According to r2SCAN, a neutral Ni vacancy (13-fold site) in Ni5Si2 [Cccm] (28-atom cell) has a density of states within about 0.4 eV of the Fermi level of 0.560 states/eV per atom.
At the HSE12s level, Sb replacing Se (site 2 of 6) in trigonal HfZr3Se6Te2 [#156] (site fraction 1/24) shows a density of states within about 0.4 eV of the Fermi level of 0.115 states/eV per atom.
At the PBEsol level, a neutral interstitial B atom in tetragonal Mg5LaY2 [#139] (40-atom supercell) shows a density of states within about 0.4 eV of the Fermi level of 0.753 states/eV per atom.
According to HSE12s, Cl replacing S in hexagonal Hf4SeS [#187] (site fraction 1/4) has a density of states within about 0.4 eV of the Fermi level of 0.480 states/eV per atom.
According to HISS, S replacing Te (site 3 of 3) in trigonal Zr5Te6 [#164] (site fraction 1/18) has a density of states within about 0.4 eV of the Fermi level of 0.348 states/eV per atom.
According to HSE06, Ge replacing Al in hexagonal PtZn2Al [#194] (site fraction 1/8) has a density of states within about 0.4 eV of the Fermi level of 0.172 states/eV per atom.
According to HSE06, a nanosheet of TaNbAgS4 has a density of states within about 0.4 eV of the Fermi level of 0.325 states/eV per atom.
According to LDA, TaSnS4 [C2/m] has a density of states within about 0.4 eV of the Fermi level of 0.334 states/eV per atom.